Calculated properties

| formula | case | method | remark | reaction energy of the ligand's uptake [eV] |
|---|---|---|---|---|
| F-covered amorphous HfO₂ (6.7 F atoms/nm²) | reaction Hf(CH3)* + F* + CH4(g) → Hf(CH3)2* + HF(g) at a top Hf atom (originally bonded to 5 F and 1 O), periodic surface cell, 1.19 nm² in area | r²SCAN+rVV10 | not checked against measurements; a state may be metastable; one patch of a glass that a learned potential made; the surface is metastable, as it has a lower form | 2.76 |